formula, system, method, remark, result
"iridium (100) surface, bare before adsorption, with 6.8 × 10¹⁴ H atoms/cm² adsorbed", 1.18 nm² cell, r²SCAN+rVV10, -, "mean net atomic charge (Bader) of added H with 2 Ir neighbors -0.15 e; d(H-Ir), mean for added H bonded to 2 Ir 1.788 Å"
"α-cristobalite SiO₂(101) precovered with 4.9 F/nm², with a further 1.2 HF/nm² adsorbed", 1.63 nm² cell, r²SCAN+rVV10, "a rebuilt layer, which a real surface needn't reach", "mean net atomic charge (Bader) of added H with 1 O neighbors 0.59 e; d(H-O), mean for added H bonded to 1 O 0.960 Å"
clean TiN(100) surface after uptake of 2.8 O atoms/nm², 0.71 nm² cell, r²SCAN+rVV10, "a rebuilt layer, which a real surface needn't reach", "mean net atomic charge (Bader) of added O with 1 Ti neighbors -0.91 e; d(O-Ti), mean for added O bonded to 1 Ti 1.624 Å"
"structurally rearranged, initially clean (001) face of monoclinic HfO₂ that has adsorbed 8.5 HBr molecules per square nanometer", 1.05 nm² cell, r²SCAN+rVV10, "a rebuilt layer, which a real surface needn't reach", "mean net atomic charge (Bader) of added Br with 1 Hf neighbors -0.61 e; d(Br-Hf), mean for added Br bonded to 1 Hf 2.610 Å"
"molybdenum (110) surface, bare before adsorption, with 14.3 × 10¹⁴ Br atoms/cm² adsorbed", 0.84 nm² cell, r²SCAN+rVV10, "a rebuilt layer, which a real surface needn't reach", "mean net atomic charge (Bader) of added Br with 1 Mo neighbors -0.45 e; d(Br-Mo), mean for added Br bonded to 1 Mo 2.479 Å"
"GaN(0001), with NH2 on three in four of the top Ga atoms and NH3 on the rest, after replacing 5.7 NH2 per nm² by F", 1.05 nm² cell, r²SCAN+rVV10, the polar slab has an unscreened field, "mean net atomic charge (Bader) of added F with 1 Ga neighbors -0.78 e; d(F-Ga), mean for added F bonded to 1 Ga 1.805 Å"
restructured a-Si₃N₄ with NH₂ and NH groups after adsorption of 5.2 HF molecules per nm², 1.16 nm² cell, r²SCAN+rVV10, "a rebuilt layer, which a real surface needn't reach; one patch of a glass that a learned potential made", "mean net atomic charge (Bader) of added H with 1 N neighbors 0.40 e; d(H-N), mean for added H bonded to 1 N 1.012 Å"
"AlN(10-10), with one NH2 on each top Al and one H on each top N, after adsorbing 1.1 HCl per nm²", 0.93 nm² cell, r²SCAN+rVV10, -, mean Bader charge (added Cl held by hydrogen bonds alone) -0.79 e
"initially bare Si0.5Ge0.5(100), with buckled dimers (p(2×2)), after adsorbing 0.8 HF per nm²", 1.23 nm² cell, r²SCAN+rVV10, one random arrangement of the alloy, "mean net atomic charge (Bader) of added H with 1 Ge neighbors -0.29 e; d(H-Ge), mean for added H bonded to 1 Ge 1.535 Å"
monolayer MoS₂ with 8.6 × 10¹⁴ cm⁻² of adsorbed hydrogen, 1.40 nm² cell, r²SCAN+rVV10, "a rebuilt layer, which a real surface needn't reach", "mean net atomic charge (Bader) of added H with 1 S neighbors 0.07 e; d(H-S), mean for added H bonded to 1 S 1.391 Å"
hydroxylated wurtzite ZnO(0001) (5.6 bridging OH/nm²) with 5.5 OH/nm² exchanged for Br, 1.08 nm² cell, r²SCAN+rVV10, the polar slab has an unscreened field, "mean net atomic charge (Bader) of added Br with 2 Zn neighbors -0.55 e; d(Br-Zn), mean for added Br bonded to 2 Zn 2.518 Å"
OH-terminated 4H-SiC(0001) (one OH per surface Si) with 1.0 OH/nm² replaced by Cl, 0.98 nm² cell, r²SCAN+rVV10, on the hexagonally stacked one of this polytype's two terraces; the starting surface has a lower form, "mean net atomic charge (Bader) of added Cl with 1 Si neighbors -0.77 e; d(Cl-Si), mean for added Cl bonded to 1 Si 2.092 Å"
"HF-adsorbed a-Al₂O₃ (0.9 HF/nm², initially bare surface)", 1.11 nm² cell, r²SCAN+rVV10, "a rebuilt layer, which a real surface needn't reach; one patch of a glass that a learned potential made", "mean net atomic charge (Bader) of added F with 1 Al neighbors -0.89 e; d(F-Al), mean for added F bonded to 1 Al 1.649 Å"
F-exchanged Si(100)-(2×1):Cl (one Cl per dimer atom) with 3.4 Cl per nm² converted to F, 1.18 nm² cell, r²SCAN+rVV10, -, "mean net atomic charge (Bader) of added F with 1 Si neighbors -0.87 e; d(F-Si), mean for added F bonded to 1 Si 1.601 Å"
initially bare MgO(100) surface at HF coverage of 8.5 nm⁻², 1.41 nm² cell, r²SCAN+rVV10, "a rebuilt layer, which a real surface needn't reach", "mean net atomic charge (Bader) of added H with 1 O neighbors 0.61 e; d(H-O), mean for added H bonded to 1 O 0.969 Å"
"initially bare anatase TiO2(101), after adsorbing 0.9 HBr per nm²", 1.16 nm² cell, r²SCAN+rVV10, -, "mean net atomic charge (Bader) of added H with 1 O neighbors 0.62 e; d(H-O), mean for added H bonded to 1 O 0.977 Å"
clean InP(110) surface after uptake of 2.7 H atoms/nm², 1.47 nm² cell, r²SCAN+rVV10, -, "mean net atomic charge (Bader) of added H with 1 In neighbors -0.32 e; d(H-In), mean for added H bonded to 1 In 1.724 Å"
pristine monoclinic ZrO₂(1̄11) slab after adding 10.5 HBr per nm² as adsorbate, 1.33 nm² cell, r²SCAN+rVV10, "a rebuilt layer, which a real surface needn't reach", "mean net atomic charge (Bader) of added H with 1 O neighbors 0.62 e; d(H-O), mean for added H bonded to 1 O 0.978 Å"
"initially bare Pt(110), after adsorbing 9.2 Cl per nm²", 0.87 nm² cell, r²SCAN+rVV10, its electronic state is in doubt; r2SCAN+rVV10's magnetism here may be an artefact, "mean net atomic charge (Bader) of added Cl with 2 Pt neighbors -0.27 e; d(Cl-Pt), mean for added Cl bonded to 2 Pt 2.456 Å"